First-principles data

We ran r²SCAN on La$_{2}$Pd$_{6}$Zn (P$\bar{3}$m1) and found that its resistivity ρ$_{a}$ at T = 300 K is 18 μΩ·cm and its resistivity parallel to c at 300 K is 8.4 μΩ·cm.

We ran r²SCAN+rVV10 on Ba3Si2P4 (C2/c) (at 600 K) and found that its κ$_{L}$ along a in a single 100 nm grain is 0.61 W/(m·K), its b-axis κ$_{ph}$ within one 100 nm crystallite is 0.55 W/(m·K) and its c-axis lattice thermal conductivity of a single 100 nm grain is 0.53 W/(m·K).